compound; space group; functional; result
orthorhombic Ge2Mo2NbSi4; No. 42; PBEsol; "electronic density of states near the Fermi level (within about 0.2 eV) 0.315 states/eV per atom; polycrystalline shear modulus in the Voigt-Reuss-Hill approximation 150.6 GPa; VRH Young's modulus 358.7 GPa; Poisson's ratio (Voigt–Reuss–Hill average) 0.191; v_L (polycrystal) 7.473 km/s; transverse wave speed c_T in a polycrystalline solid 4.618 km/s"
hexagonal NTa; No. 189; SCAN; electronic density of states near the Fermi level (within about 0.2 eV) 0.091 states/eV per atom
VCr2InB4; Pmmm; LDA; electronic density of states near the Fermi level (within about 0.2 eV) 0.522 states/eV per atom
Sr6Al2O; Fm-3m; r2SCAN; electronic density of states near the Fermi level (within about 0.2 eV) 1.156 states/eV per atom